[HSE06 + SOC] Bi2SiO5 (space group C2/c), holes (remark: The holes are so heavy that they may hop rather than move in bands, which the calculation assumes): thermoelectric power (TEP) at 900 K with doping of 1e+18 per cubic centimetre = 825 μV/K, thermoelectric power (TEP) at 900 K with doping of 1e+19 per cubic centimetre = 627 μV/K, thermoelectric power (TEP) at 900 K with doping of 1e+20 per cubic centimetre = 428 μV/K, thermoelectric power (TEP) at 900 K with doping of 1e+21 per cubic centimetre = 229 μV/K
[HSE06] ZnSeO4 (space group Cmcm): high-frequency relative permittivity = 3.16, n = 1.78, birefringence = 0.048, R (below Eg) = 0.078, clamped-ion polarisability = 7.27 Å³ per formula unit
[r2SCAN + SOC] triclinic Li₄P₄O₈N₄H₄·4H₂O (space group #2), valence-band holes (remark: The holes are so heavy that they may hop rather than move in bands, which the calculation assumes): maximum power factor divided by relaxation time at 300 K = 1.2 ×10¹⁰ W/(m K² s), maximum power factor divided by relaxation time at 600 K = 0.66 ×10¹⁰ W/(m K² s), maximum power factor divided by relaxation time at 900 K = 0.45 ×10¹⁰ W/(m K² s)
[r2SCAN + SOC] LiMgPdSn-type TiFeCoAl, negative charge carriers (e⁻) (remark: The undoped crystal's own electrons and holes change the coefficient by 10 μV/K or more up to 10¹⁹ per cm³ at 600 K and up to 10²⁰ at 900 K, and the second set's often at heavier doping and lower temperature too. Those values, of which some even have their sign reversed, hang on the gap, and on giving electrons and holes the same relaxation time. HSE06 gives these bands a gap of 1.43 eV): thermoelectric power (TEP) at 900 K with doping of 1e+18 per cubic centimetre = 30 μV/K, thermoelectric power (TEP) at 900 K with doping of 1e+19 per cubic centimetre = -5 μV/K, thermoelectric power (TEP) at 900 K with doping of 1e+20 per cubic centimetre = -259 μV/K, thermoelectric power (TEP) at 900 K with doping of 1e+21 per cubic centimetre = -234 μV/K
[r2SCAN] orthorhombic magnesium metaniobate (MgNb₂O₆) (space group #60), temperature: 600 K: median heat-carrier MFP = 15 nm, κ-weighted median phonon speed = 3.4 km/s, κ-weighted median phonon relaxation time = 4.2 ps
[r2SCAN + SOC] trigonal SrAl₂Ge₂ (space group #164) (remark: The undoped crystal's own electrons and holes change the coefficient by 10 μV/K or more up to 10²⁰ per cm³ at 300 K, up to 10²⁰ at 600 K and up to 10²⁰ at 900 K, and the second set's often at heavier doping and lower temperature too. Those values, of which some even have their sign reversed, hang on the overlap, and on giving electrons and holes the same relaxation time. r2SCAN can close a real gap. HSE06 gives these bands no gap): thermoelectric power of the undoped crystal parallel to the a axis at 300 K = -66 μV/K, thermoelectric power of the undoped crystal parallel to the a axis at 600 K = -88 μV/K, thermoelectric power of the undoped crystal parallel to the a axis at 900 K = -99 μV/K, thermoelectric power of the undoped crystal parallel to the c axis at 300 K = 19 μV/K, thermoelectric power of the undoped crystal parallel to the c axis at 600 K = 39 μV/K, thermoelectric power of the undoped crystal parallel to the c axis at 900 K = 48 μV/K
[r2SCAN] Na3TlO2 (space group Pnma): high-frequency relative permittivity = 4.48, lattice contribution to the static dielectric constant = 6.69, n = 2.12, birefringence = 0.071, R (below Eg) = 0.128, clamped-ion polarisability = 13.1 Å³ per formula unit
[HSE06 + SOC] tetragonal Ba₂LaZn₂TaO₈ (space group #123), negative charge carriers (e⁻): maximum power factor divided by relaxation time at 300 K = 5.0 ×10¹⁰ W/(m K² s), maximum power factor divided by relaxation time at 600 K = 9.8 ×10¹⁰ W/(m K² s), maximum power factor divided by relaxation time at 900 K = 14 ×10¹⁰ W/(m K² s)
[r2SCAN+rVV10] Rb5Au3O2 (space group Pbam), at 300 K: 100 × F_cubic/F_harmonic at classical thermal displacements = 28, four-phonon percentage of the total scattering rate of heat-carrying phonons = 18, percent of lattice heat conduction due to interband phonon tunneling = 28
[r2SCAN] Cu2HgIn2S5 (space group Cm), at 300 K: median heat-carrier MFP = 14 nm, κ-weighted median phonon speed = 1.7 km/s, κ-weighted median phonon relaxation time = 9.4 ps
[r2SCAN + SOC] rhombohedral SrTa₂O₃(PO₄)₂ (space group #166), negative charge carriers (e⁻): thermoelectric power (TEP) at 600 K with doping of 1e+18 per cubic centimetre = -617 μV/K, thermoelectric power (TEP) at 600 K with doping of 1e+19 per cubic centimetre = -420 μV/K, thermoelectric power (TEP) at 600 K with doping of 1e+20 per cubic centimetre = -234 μV/K, thermoelectric power (TEP) at 600 K with doping of 1e+21 per cubic centimetre = -138 μV/K
[r2SCAN] triclinic ZnGa₂Se₂S₂ (space group #1) (remark: signs depend on the cell's orientation): lattice contribution to the linear electro-optic coefficient r52 = 0.33 pm/V, lattice contribution to the linear electro-optic coefficient r41 = 0.35 pm/V, lattice contribution to the linear electro-optic coefficient r63 = 0.21 pm/V, lattice contribution to the linear electro-optic coefficient r43 = 0.12 pm/V, lattice contribution to the linear electro-optic coefficient r32 = 0.05 pm/V, lattice contribution to the linear electro-optic coefficient r22 = 0.11 pm/V
[r2SCAN] hexagonal BaGa₄O₇ (space group #176), temperature: 600 K: cutoff frequency for 50% of the phonon heat transport in 100 nm grains = 71 cm-1, cutoff frequency for 90% of the phonon heat transport in 100 nm grains = 274 cm-1
[HSE06 + SOC] tetragonal digallium tritelluride (Ga₂Te₃) (space group #109), valence-band holes: thermoelectric power (TEP) at 600 K with doping of 1e+18 per cubic centimetre = 498 μV/K, thermoelectric power (TEP) at 600 K with doping of 1e+19 per cubic centimetre = 306 μV/K, thermoelectric power (TEP) at 600 K with doping of 1e+20 per cubic centimetre = 154 μV/K, thermoelectric power (TEP) at 600 K with doping of 1e+21 per cubic centimetre = 63 μV/K
[r2SCAN] tetragonal Ba₂AuScO₄ (space group #123), temperature: 300 K: phonon thermal conductivity = 3.5 W m-1 K-1, isotopically pure lattice thermal conductivity = 3.5 W m-1 K-1, lattice thermal conductivity at a grain size of 100 nm = 2.8 W m-1 K-1, lattice thermal diffusivity αL = 1.8 mm²/s, isochoric heat capacity Cv = 2.00 MJ/(m³ K), heat-capacity-weighted phonon–phonon linewidth in per cent of frequency = 4.1
[r2SCAN] monoclinic Na₃BiMg₂O₆ (space group #12): high-frequency relative permittivity = 3.38, lattice contribution to the static dielectric constant = 5.43, n = 1.84, birefringence = 0.155, R (below Eg) = 0.087, clamped-ion polarisability = 14.6 Å³ per formula unit